With rMGGAC, we obtain for Mg4SeTe3 [I-42m, #121] ((001) biaxial strain, ε = +1.6%) a calculated smallest direct gap of 3.405 eV.
Calculations on I6MgRhTl [P312, #149] with HSE06 yield a calculated smallest direct gap of 2.342 eV.
Calculations on AlCu2InSSe3 [P1, #1] with PBEsol yield a calculated smallest direct gap of 0.384 eV.
With HSE06, we obtain for Na2PdH6 [Fm-3m] (+3% uniaxial strain along [001], other dimensions held) a calculated smallest direct gap of 4.642 eV.
With LDA, we obtain for CdS2Sn [R-3m, #166] (remark: doubtful: the gap is so narrow that the bands may be crossed or inverted) a calculated smallest direct gap of 0.593 eV.
Calculations on HgMgS3Te2Zn3 [Cm, #8] with r2SCANh yield a calculated smallest direct gap of 1.627 eV.
Calculations on Ruddlesden–Popper Sr3Ti2O7 [I4/mmm] with revM06 yield a calculated smallest direct gap of 5.739 eV.
With GFN1-xTB (tight binding), we obtain for GeSi2 [P3m1, #156] (uniaxially strained by -2.4% along [0001]) a calculated smallest direct gap of 0.894 eV.
With HSE06+D3(BJ), we obtain for In4Se3S [R3m] (+2% biaxial strain in the (0001) plane, other dimensions held) a calculated smallest direct gap of 0.943 eV, an energy relative to the unstrained cell of 6.890 meV/atom and a mean in-plane stress, positive in tension of 1.924 GPa.
Calculations on K2CuIrH6 [P-3m1] with PBEsol0+SOC yield a calculated smallest direct gap of 3.934 eV.
Calculations on KMgCuS2 [P2/c] (+4.5% shear strain between [001] and [010]) with r²SCAN yield a calculated smallest direct gap of 2.780 eV.
Calculations on AlGaMg3O6 [R3m, #160] with HSE06 yield a calculated smallest direct gap of 4.842 eV.
With PBEsol, we obtain for Cl2Cs2F4Pt [I4/mmm, #139] (uniaxially strained by +2% along [001]) a calculated smallest direct gap of 2.062 eV.
With TASK, we obtain for ClO6PtRb [P312, #149] a calculated smallest direct gap of 2.492 eV.
With evGW0@PBEsol, we obtain for α-Bi2O3 a calculated smallest direct gap of 3.546 eV. Measurements on Bi2O3 (β, tetragonal, P-421c) find a band gap of 2.58 eV.
Calculations on C5Si4Ti [I-4, #82] with HSE06 yield a calculated smallest direct gap of 2.777 eV.
With HISS+SOC, we obtain for PtS [P42/m, #84] (+1.5% (001) biaxial strain, out-of-plane dimension fixed) a calculated smallest direct gap of 1.838 eV, an energy relative to the unstrained cell of 8.472 meV/atom and a mean in-plane stress, positive in tension of 5.149 GPa. Experiment gives unstrained PtS (P42/mmc) an optical gap of 0.8 eV (300 K, direct).
Calculations on Au2Cs3I [Immm, #71] (lattice parameters set to Cs3Au2Br values) with r2SCAN+D3(BJ) yield a calculated smallest direct gap of 3.066 eV.
With PBEsol, we obtain for AsB3PSb [P3m1, #156] (uniaxially strained by +1.6% along [0001]) a calculated smallest direct gap of 1.561 eV.
With r²SCAN, we obtain for BrCl3KNa2Tl [Pm, #6] ((001) biaxial strain, ε = +1.5%) a calculated smallest direct gap of 4.235 eV.
Calculations on CdI4Zn [P2221, #17] (lattice parameters set to ZnCdAt4 values) with optB88-vdW yield a calculated smallest direct gap of 2.337 eV.
With WC, we obtain for BrC2KN2 [C2/m, #12] a calculated smallest direct gap of 5.370 eV.
Calculations on AlSb [P42/mnm] with sX-LDA yield a calculated smallest direct gap of 1.252 eV. When AlSb (zincblende, F-43m) is measured, the smallest direct gap is 2.3 eV (0 K, at zone centre).
With DD-RSH-CAM, we obtain for P2SnZn [P-4m2, #115] a calculated smallest direct gap of 1.231 eV. Experimentally, P2SnZn (chalcopyrite, I-42d) has a band gap of 1.45 eV (300 K, direct, undoped).